- B<sub>2</sub>PSb in C2/m: HSE06 ΔH<sub>f</sub> 0.96 eV atom⁻¹
- Zr6ScGa2O3 in C2/m: PBEsol average volume per atom 16.2 Å^3/atom